At the DFT (r2SCAN) level, MoSi2 (I4/mmm) (C11b structure, under a constant hydrostatic tension of 2 GPa, in tension along [001], other stresses relaxed, stress and strain counted from the hydrostatic state) shows a distance between the Mo-Si neighbours that the load stretches most (at 0% tensile strain) of 2.629 Å, a distance between the Mo-Si neighbours that the load stretches most (at 1% tensile strain) of 2.658 Å, a distance between the Mo-Si neighbours that the load stretches most (at 2.5% tensile strain) of 2.700 Å, a distance between the Mo-Si neighbours that the load stretches most (at 5% tensile strain) of 2.774 Å and a distance between the Mo-Si neighbours that the load stretches most (at 7.5% tensile strain) of 2.852 Å.